Simulation summary

Compound & Space group & Case & Theory & Remark & Result \\
\hline
ordered Mg$_{0.2}$Cd$_{0.8}$S$_{0.6}$Te$_{0.4}$ & R3m, No. 160 & - & HLE17 & - & computed band gap 1.0 eV \\
MgCd2Te3 & Cc & +1% uniaxial strain along [010] & DFT (PBEsol) & - & computed smallest direct gap 1.202 eV \\
InMg & C2/m, No. 12 & - & MS0 & doubtful & mean Fermi velocity 11.63 10⁵ m/s \\
Cu$_{2}$Y$_{2}$Se & P$\bar{6}$m2, No. 187 & on the lattice of Y2Cu2Te & DFT-LDA & - & density of states within about 0.2 eV of the Fermi level 0.587 states/eV per atom \\
Al$_{3}$Ni$_{2}$Co$_{3}$Ti$_{2}$ & P4mm, No. 99 & +4.5% uniaxial strain along [100] & CHGNet 0.3.0 (machine-learned potential) & - & volume 12 Å³ per atom \\
BiCu$_{2}$SbS$_{2}$F$_{4}$ & Amm2, No. 38 & - & rSCAN & - & hole mass (harmonic mean over directions) 2.679 m_e \\
ScCu2O4 & I41/a & - & DFT (PBEsol) & - & elastic constant C13 125.0 GPa; elastic constant C33 376.1 GPa; elastic constant C44 51.60 GPa; largest spin moment on one atom 0.226 μB; Poisson's ratio (Hill average) 0.357; longitudinal speed of sound in a polycrystal 6.774 km/s \\
Cd7Cu & Fmmm & on the lattice of Ag7Cu & DFT (PBEsol) & - & density of states within about 0.2 eV of the Fermi level 0.316 states/eV per atom \\
Sb$_{2}$O$_{3}$ & P6$_{3}$mc, No. 186 & - & TM & - & hole mass (harmonic mean over directions) 0.888 m_e \\
AgPtO$_{2}$ & P2/m, No. 10 & - & r2SCAN meta-GGA & - & volume 14 Å³ per atom \\
CuBa$_{2}$O$_{3}$ & Immm, No. 71 & +2.4% biaxial strain in the (001) plane & PBEsol+DMFT & - & largest lasting moment of a d shell in the paramagnet 0.045 μB; largest instantaneous moment of a d shell 0.670 μB; mass enhancement of the quasiparticles 1.150 \\
Al3Ga4N4As3 & Imm2 & on the lattice of Al3Ga4N4P3 & r2SCAN meta-GGA & - & mean distance to the nearest neighbour 2.079 Å; mean distance from the As site to its 4 nearest neighbours 2.321 Å \\